Calculated properties

Q: What does DD-PBE0 on HSE06 geometries give for P on O's site in InGaZnO4 (space group P2/m) (Ga and Zn ordered in rows, charge +2, spin 1/2, on the O site with 2 Ga and 2 Zn at a mean 2.03 Å, about C1 symmetry, nucleus: P with 1 O at 1.61 Å, 1 Zn at 2.30 Å and 2 Ga at 2.32 Å, part of the defect and with the most spin) (remark: this charge is never the stable one)?
A: The net unpaired spin inside the atomic Voronoi polyhedron is 0.493 electrons.

Task: estimate the RPBE ΔSCF on r²SCAN+rVV10 geometries result for a surface Rh atom (bonded to 9 Rh, and to Ta of the adsorbate; 0.1 Å above the adsorbate-free surface's top heavy atom) beside intact adsorbed Ta(NMe2)5 on uncovered (111) face of rhodium (coverage 1.01 per nm²) (remark: its lab check passed, but had no case like this; at best metastable, as a reacted form is lower).
Answer: EB(Rh 3d5/2) (EF = 0, calibrated to one experimental line) 306.82 eV and Rh 3d5/2 binding energy shift relative to the substrate peak -0.40 eV

Q: What does optB88-vdW//rev-vdW-DF2 give for the CH3C(O)CHC(CH2)O + O → CH2C(O)CHC(CH2)O + OH reaction with all species adsorbed on Ru(0001) (remark: not checked against measurements)?
A: The ΔrE for separately adsorbed species is 0.17 eV.

Q: What does r²SCAN give for an O atom (of a hydroxyl; neighbours In at 2.14 Å (which has 6 O), In at 2.18 Å (6 O), In at 2.22 Å (6 O); H at 1.020 Å; 1.02 Å from the defect) at interstitial H (charge -1; as a hydroxyl; nearest metals Zn at 2.4 Å, Zn at 2.6 Å, Ga at 2.7 Å, In at 2.8 Å and In at 2.8 Å) in amorphous multicomponent oxide with In, Ga and Zn cations in a mole ratio of 4:2:3 (remark: not checked against measurements; a learned potential made the glass; metals trap two of the electrons, and in HSE06 such forms are almost never as stable as charge +1; without the cell's charged background, about 0.2 eV higher per unit of positive charge; with the core hole its sign may differ)?
A: The initial-state O 1s binding energy relative to the average for oxygen in the defect-free film is 0.40 eV and the initial-state chemical shift of the O 1s XPS binding energy from the same atom's defect-free value is 0.70 eV.

Task: estimate the optB88-vdW//rev-vdW-DF2 result for an adlayer of (CH3)3CN on the Si termination of Mo5Si3(110) (1.68 nm² cell) (remark: not checked against measurements; at best metastable in rev-vdW-DF2; a forced packing, past saturation; may be far too high, as forms that rebuild the surface were set aside).
Answer: average formation energy per adsorbate at a coverage of 6.0 nm⁻², relative to gas-phase CH4, NH3 and H2 4.12 eV

Q: What does r²SCAN give for Sc replacing Si in β-silicon nitride?
A: The scandium Bader net charge at a total defect charge of -1 is 1.91 e and the scandium Bader net charge at a total defect charge of -2 is 1.74 e.

Q: What does ωB97M-V//r²SCAN+rVV10 give for SF6 adsorbed on amorphous Al2O3 with 7.2 F per nm² (coverage 0.90 per nm², intact) (remark: not checked against measurements; one small patch, and a learned potential made the glass; the surface is metastable, as it has a lower form)?
A: The adsorbate binding energy Eb (more negative = stronger binding) is -0.43 eV.

Task: estimate the r²SCAN+rVV10 with HSE06 band edges result for Si replacing Te in 2H-molybdenum ditelluride (space group P63/mmc) (in the growth that favours it most, with chemical potentials relative to the elements of -0.59 eV for Si and -0.3 eV for Te) (remark: a lower state may be missing; the defect may not keep this charge in a larger cell; not checked against measurements).
Answer: energy of formation for net charge -2 with the electron chemical potential at the VBM 4.39 eV